According to SevenNet-l3i5 (machine-learned potential), LaCoGe in P4/nmm (-0.75% biaxial strain in the (001) plane) has a total energy per atom referenced to zero strain of 0.708 meV atom⁻¹ and an average in-plane stress (tensile positive) of -0.707 GPa.